Computed values

crystal & case & functional & length of the breaking Ta–I bond [Å] & Mayer bond order of the breaking Ta–I bond & length of the breaking H–H bond [Å] & Mayer bond order (MBO) of the H–H bond being broken & length of the developing tantalum–hydrogen bond [Å] & forming-bond Ta-H Mayer BO \\
\hline
the transition state of the gas-phase protolysis TaH2I3 + H2 → TaH3I2 + HI & singlet path & ωB97X-D3(BJ) & 3.00 & 0.44 & 1.62 & 0.04 & 1.77 & 0.89 \\